DFT results

formula & case & method & remark & filled Kohn-Sham level of H relative to the conduction band minimum, charge -1 [eV] \\
\hline
interstitial H in amorphous In-Zn oxide (In:Zn = 1:5) & mean over sites & HSE06 (relaxed in HSE06) & a learned potential made the glass; probably too shallow; leaves out levels buried in the valence band, so may be too shallow & -1.66 \\
H_i in low-density a-InGaZnO$_{4}$ (ρ = 5.53 g/cm³) & site average & HSE06 & a learned potential made the glass; probably too shallow; leaves out levels buried in the valence band, so may be too shallow & -2.06 \\
interstitial hydrogen in amorphous gallium zinc oxide (Ga:Zn = 2:1) & site average & HSE06 (relaxed in HSE06) & a learned potential made the glass; probably too shallow; leaves out levels buried in the valence band, so may be too shallow & -2.71 \\
interstitial H in non-crystalline Ga$_{2}$O$_{3}$ & averaged over 14 sites surrounded by 1 Ga & HSE06 & a learned potential made the glass; probably too shallow; leaves out levels buried in the valence band & -3.04 \\
interstitial H in amorphous In-Ga-Zn oxide (In:Ga:Zn = 2:1:1) & mean over 6 sites with 2 In around the site & HSE06 & a learned potential made the glass; probably too shallow; leaves out levels buried in the valence band & -2.01 \\
interstitial H in amorphous In-Ga-Zn oxide (In:Ga:Zn = 2:3:1) & mean over 6 sites with 1 In + 1 Ga around the site & HSE06 & a learned potential made the glass; probably too shallow; leaves out levels buried in the valence band & -2.24 \\
H at an interstitial site in amorphous In-Ga-Zn oxide (In:Ga:Zn = 1:1:2 at. ratio) & site average & HSE06 & a learned potential made the glass; probably too shallow; leaves out levels buried in the valence band, so may be too shallow & -1.99 \\
interstitial H in amorphous In-Ga-Zn oxide (In:Ga:Zn = 10:1:1) & mean over sites & r2SCAN & a learned potential made the glass; probably too shallow; leaves out levels buried in the valence band, so may be too shallow & -0.79 \\
H at an interstitial site in amorphous In-Ga-Zn oxide (In:Ga:Zn = 5:1:6 at. ratio) & averaged over 3 sites surrounded by 2 In & HSE06 & a learned potential made the glass; probably too shallow; leaves out levels buried in the valence band & -1.70 \\
interstitial hydrogen in amorphous indium zinc oxide (In:Zn = 1:2) & site average & HSE06 (relaxed in HSE06) & a learned potential made the glass; probably too shallow; leaves out levels buried in the valence band, so may be too shallow; some of its traps are shallow in r2SCAN, and may ionise in a larger cell & -1.64 \\
interstitial hydrogen in amorphous indium zinc oxide (In:Zn = 1:3) & site average & HSE06 & a learned potential made the glass; probably too shallow; leaves out levels buried in the valence band, so may be too shallow; some of its traps are shallow in r2SCAN, and may ionise in a larger cell & -1.57 \\
H at an interstitial site in amorphous In-Ga-Zn oxide (In:Ga:Zn = 2:1:3 at. ratio) & averaged over 3 sites surrounded by 3 Zn & HSE06 & a learned potential made the glass; probably too shallow; leaves out levels buried in the valence band & -1.56 \\
H at an interstitial site in amorphous In-Ga-Zn oxide (In:Ga:Zn = 3:1:2 at. ratio) & mean over 10 sites with 1×In + 1×Zn around each & HSE06 & a learned potential made the glass; probably too shallow; leaves out levels buried in the valence band & -1.77 \\